First-principles data

formula & space group & functional & result \\
\hline
Ge(BF4)2 & C2/m & r2SCAN+rVV10 & mean Bader charge (Ge) 1.65 e; mean Bader charge (B) 2.52 e; mean Bader charge (F) -0.84 e \\
Ni2RuSe4 & P-1, No. 2 & r2SCAN & states at the Fermi level per eV per atom of its element (Ni 3d) 0.69; states at the Fermi level per eV per atom of its element (Ru 4d) 0.82; states at the Fermi level per eV per atom of its element (Se 4p) 0.35 \\